orthorhombic beryllium mercury zinc sulfide (BeHgZnS3) [Imm2]; ωB97X; calculated band gap 7.17 eV
NaLiTiF6 [P312]; DSH; calculated band gap 11.01 eV
Cs3CuF6 [P-1], at 2 GPa; HISS; calculated band gap 4.87 eV
monoclinic KRbSrZn2Se4 [Cm]; TASK; calculated band gap 3.42 eV